| formula | space group | theory | high-energy cut-off of the phonon spectrum [meV] |
|---|---|---|---|
| Ni2In3 | P-3m1 | r2SCAN meta-GGA | 28 |